crystal & symmetry & method & remark & result \\
\hline
Cs3K2LiSb2 & R-3m & DFT-PBEsol & without LO-TO splitting & top zone-centre optical mode 450 cm⁻¹ \\
Nb4TiN5 & Amm2 & DFT-r2SCAN & - & computed energy gap 0.00 eV \\